Calculated properties

r²SCAN+rVV10 gives AuLaSrSe<sub>2</sub>S in Cmcm an atomic volume of 25.6 A^3/atom.
r²SCAN+rVV10 gives CuRb<sub>2</sub>GeCl<sub>5</sub> in Cmc2<sub>1</sub> an atomic volume of 26.7 A^3/atom.